Crystal & Space group & Theory & Volume [Å³/atom] \\
\hline
Ge$_{4}$V$_{2}$O$_{13}$ & No. 5 & r2SCAN+U & 16 \\